Computed values

formula	space group	system	method	remark	result
bare GaN(10-10)	-	etch step COF2(g) → COF (on 1 Ga and 1 N) + F (on 1 Ga) (COF2 breaking its C-F bond), 0.99 nm² cell	r2SCAN+rVV10	the saddle covers only a later part of the step; charges from the smooth valence density	total Bader charge of the atoms that came from the gas (at the transition state) -0.48 e
the gas-phase reaction SiCl2(OH)2 → SiCl(OH)2 + Cl	-	-	PBE0-D3(BJ)	-	Si-Cl distance to the leaving ligand in the reactant 2.042 Å; total Wiberg-Mayer bond order to the leaving ligand 0.87; relaxed force constant of the bond that breaks 284 N/m; Bader charge on the leaving ligand in the reactant -0.77 e; electronic dissociation energy to unrelaxed fragments 477 kJ/mol
polar orthorhombic (Pca21) Hf0.5Zr0.5O2 with Ca on 3.12% of the cation sites and compensating vacancies on 1.56% of the O sites	-	clamped to the polar phase's (001) plane at +1% biaxial strain, in its own lowest orientation, one quasi-random Zr16Hf15CaO63 cell	HSE06 on r2SCAN+rVV10 geometries	not checked against measurements	energy relative to the polar Pca21 film -4.7 meV per formula unit
F-terminated Si(111) (one F per surface Si atom)	-	etch step (*Si)3SiF + NH3(g) → (*Si)3Si(NH2) + HF(g) (NH3 replacing F), supercell cross-section 1.15 nm²	RPBE//r2SCAN+rVV10	r2SCAN+rVV10 missed its lab check on barriers	activation barrier (from the adsorbed state) 0.55 eV; transition-state energy (relative to the separated reactants) 0.78 eV; reverse barrier (from an intermediate) 0.40 eV; overall barrier (largest rise from any state to a later one, desorption included) 0.78 eV
amorphous Si2N2O functionalized with NH2 at 1.7/nm², OH at 3.4/nm² and NH at 3.4/nm²	-	reaction OH* + aniline → NHPh* + H2O, simulation cell cross-section 1.18 nm²	r2SCAN+rVV10	one patch of a glass that a learned potential made; the slab has a lower form	H-O distance at the transition state (a bond that the reaction forms) 1.07 Å; Si-N distance at the transition state (a bond that the reaction forms) 1.94 Å; N-H distance at the transition state (a bond that the reaction breaks) 1.52 Å; Si-O distance at the transition state (a bond that the reaction breaks) 1.88 Å; lower bound on the transition state's imaginary frequency 537 cm-1
the aqueous oxidation of the Si-Si bond of Si(SiH3)2F-SiH3 (a cluster model of silicon) by HO2⁻	-	3 further explicit waters, etchant at 1 mol/L, multistep oxidation	LC-ωPBE-D3(BJ)/SMD//B3LYP-D4	this method missed its lab check	Gibbs energy of the fourth transition state relative to the separated reactants (Si-O forms, Si-Si breaks, O-O breaks and H transfer, 25 °C) 18.6 kJ/mol; Gibbs energy of the product complex relative to the separated reactants (25 °C) -528.7 kJ/mol
amorphous Si3N4 surface with 4.3 NH2 nm⁻² and 4.3 NH nm⁻²	-	diethyl sulfide adsorbed, simulation cell cross-section 1.16 nm²	r2SCAN+rVV10	one patch of a glass that a learned potential made; the slab has a lower form	change in the cell's dipole moment on adsorption (positive if its positive end points outward) 0.09 e Å; zero-point correction to the adsorption energy 0.02 eV; harmonic entropy of adsorption (250 °C, 1 bar) -155 J/(mol K)
Al3Zr (zirconium trialuminide)	Pm-3m	O interstitial	RPBE	not checked against measurements	formation energy relative to that of O's most stable site (extreme Al-rich limit, where a native defect costs no energy) 0.40 eV; formation energy relative to that of O's most stable site (extreme Zr-rich limit, where a native defect costs no energy) 0.00 eV; formation energy relative to that of O's most stable site (chemical potentials midway between their two extremes) 0.00 eV
N loss from adsorbed MoNF3 to give MoF3* and N* on β-Mo2N(001) with Mo/N termination	-	-	rev-vdW-DF2	this method missed its lab check	activation barrier from the adsorbed reactant 1.97 eV
a-InGaZnO4	-	defectless	HSE06 ΔSCF on r2SCAN geometries	such values missed their lab check; a learned potential made the glass	change in the mean binding-energy difference O 1s less Ga 2p (relative to crystalline β-Ga2O3, mean over 8 quenched samples) -0.25 eV; change in the mean binding-energy difference O 1s less Ga 2p (relative to crystalline β-Ga2O3, lowest of 8 quenched samples) -0.46 eV; change in the mean binding-energy difference O 1s less Ga 2p (relative to crystalline β-Ga2O3, highest of 8 quenched samples) -0.16 eV; scatter (1σ) of the change in the mean binding-energy difference O 1s less Ga 2p (over 8 quenched samples) 0.09 eV; change in the mean binding-energy difference O 1s less In 3d (relative to crystalline In2O3, mean over 8 quenched samples) 0.11 eV; change in the mean binding-energy difference O 1s less In 3d (relative to crystalline In2O3, lowest of 8 quenched samples) -0.02 eV
NH3* + O* -> NH2* + OH* on Ru (10-15)	-	-	harmonic transition-state theory on RPBE//rev-vdW-DF2	-	log10 of the forward rate constant in s⁻¹ (200 °C, per site at unit coverages) 4.1; log10 of the forward rate constant in s⁻¹ (300 °C, per site at unit coverages) 5.5; log10 of the forward rate constant in s⁻¹ (400 °C, per site at unit coverages) 6.5; log10 of the backward rate constant in s⁻¹ (300 °C, per site at unit coverages) 4.2
sapphire (alumina)	-	Er-for-Al substitution, charge state 0, defect concentration 1×10²⁰ cm⁻³, orientational average	r2SCAN + T-matrix and Boltzmann transport	this method missed its lab check; may not be converged in the phonon mesh	lattice thermal conductivity at 200 K 39.5 W/(m K); lattice thermal conductivity at 400 K 20.1 W/(m K); lattice thermal conductivity at 600 K 14.0 W/(m K)
(001)-oriented polar orthorhombic Hf0.5Zr0.5O2 (space group Pca2_1) between short-circuited (110)-oriented tungsten electrodes	-	8 cation planes thick, ordered alloy, bcc W strained to fit the film, single domain, polarization counted from cubic fluorite, with Si in place of all the outermost cations at its top interface, polarized toward the top interface	TASK on r2SCAN+rVV10 geometries	not checked against measurements	out-of-plane electric field in the film (negative if it opposes the polarization) -1.9 MV/cm
gas-phase reaction Zn(SiH3)Cl → Zn(SiH3) + Cl	-	-	ωB97M-V//PBE0-D3(BJ)	-	bond dissociation enthalpy at 298 K 451.4 kJ/mol; Gibbs energy of reaction at 298 K and 1 bar 411 kJ/mol; Gibbs energy of reaction at 500 K and 1 bar 382 kJ/mol; Gibbs energy of reaction at 700 K and 1 bar 353 kJ/mol
single S-for-Mo substitution in a freestanding 2H-MoS2 monolayer strained in plane to εxx = εyy = +2%	-	-	r2SCAN+rVV10	not checked against measurements	formation energy when neutral (from α-S and bcc Mo) 6.01 eV; formation energy when neutral (Mo-rich) 7.38 eV; formation energy when neutral (S-rich) 3.27 eV
gaseous [Rh(CO)4]2	-	-	ωB97M-V//PBE0-D3(BJ)	-	ground-state spin multiplicity 1
gas-phase dissociative electron attachment e⁻ + YMe2(OH) → YMe(OH)⁻ + CH3	-	-	ωB97M-V//ωB97X-D3(BJ)	not checked against measurements	thermochemical threshold energy at 0 K 2.03 eV
(001)-oriented polar orthorhombic Hf0.5Zr0.5O2 (space group Pca2_1) between short-circuited (111)-oriented platinum electrodes	-	8 cation planes thick, ordered alloy, fcc Pt strained to fit the film, abrupt single-domain model, polarization counted from cubic fluorite, polarized from bottom to top, with one O moved from the film's outermost layer into the electrode at the bottom interface, one per 53 Å², neutral cell, planes counted from the interface that the polarization points away from	r2SCAN+rVV10	not checked against measurements; the electrode is strained by up to 5.7%; an electrode reconstructed	defect-induced band shift relative to the Fermi level in cation plane 1 -0.33 eV; defect-induced band shift relative to the Fermi level in cation plane 2 -0.25 eV; defect-induced band shift relative to the Fermi level in cation plane 3 -0.20 eV; defect-induced band shift relative to the Fermi level in cation plane 4 -0.15 eV; defect-induced band shift relative to the Fermi level in cation plane 5 -0.11 eV; defect-induced band shift relative to the Fermi level in cation plane 6 -0.07 eV
adsorbate-free Mo (110) facet	-	surface Mo atom (bonded to H and 10 Mo, and to C and Co of the adsorbate; 0.1 Å above the adsorbate-free surface's top heavy atom) beside intact adsorbed CoCp2, adsorbed at an areal density of 0.89/nm²	PBEsol ΔSCF on r2SCAN+rVV10 geometries	its lab check passed, but had no case like this; partly dissociated, with a bond stretched by over 18%	core-level Mo 3d5/2 binding energy (from the Fermi level, calibrated to one measured line) 227.84 eV; core-level Mo 3d5/2 binding-energy shift (relative to the substrate's own line) -0.06 eV
gas-phase negative ion formation via e⁻ + HfHF2 → HfHF⁻ + F	-	-	PBE0-D3(BJ)//ωB97X-D3(BJ)	not checked against measurements	thermochemical threshold energy at 0 K 6.26 eV
reaction cyclo[CH2CH2CH2CHCHCH]* → chd* + H* on Si-terminated C54-TiSi2(111)	-	chd: 1,3-cyclohexadiene	rev-vdW-DF2	not checked against measurements	reaction energy (each species adsorbed separately) 0.37 eV
amorphous HfO2 with 6.7 OH/nm²	-	reaction MoCl5 → MoCl4* + Cl* at a full inhibitor layer of butanethiol (bound by BuSH + OH* → C4H9S* + H2O; 3.3 per nm²), surface cell area 1.19 nm², p = 10 Pa	transition-state theory on optB88-vdW//r2SCAN+rVV10	not checked against measurements; from a constrained structure, not a true saddle; one patch of a glass that a learned potential made; with estimated vibrations	log10 of the rate constant of the reaction from the adsorbed state in s⁻¹ (400 °C) 3.5
zinc blende Al0.67Sc0.33N with Mg on 2.08% of the cation sites and O on 2.08% of the anion sites	-	stress-free, one quasi-random Al31Sc16MgN47O cell	r2SCAN+rVV10	-	volume per cation site 23.32 Å³
amorphous mixed oxide of indium, gallium and zinc in the atomic proportions 3:1:1	-	Ga atom (bonded to 4 O; 3.17 Å from the defect) at an O vacancy holding one H (charge +1; as H on metal; the missing O was bonded to 3 In; nearest metals In at 2.1 Å, In at 2.1 Å, In at 2.1 Å, Ga at 3.5 Å and In at 3.8 Å)	DFT-r2SCAN	such values missed their lab check; a learned potential made the glass	quadrupole coupling C_Q of ⁷¹Ga -18.3 MHz; field-gradient asymmetry η 0.34